Simulation summary

compound  symmetry  case  functional  defect formation enthalpy ΔHf [eV]
F4 O2 Rb2 Te1  I4/m  neutral fluorine monovacancy (V(F)), relative to the pure elements, supercell of 36 atoms  SevenNet-0 (machine-learned potential)  3.47
Al8 Cu2 Ni3 Rh3  P4/mmm  neutral rhodium-on-aluminum antisite defect (Rh(Al)) (14-fold site), relative to the pure elements, supercell of 32 atoms  PBEsol  1.32